| crystal | space group | theory | avg. mh* [mₑ] |
|---|---|---|---|
| BeP₂Si | I4̄2d | r2SCAN, averaged at 300 K | 0.43 |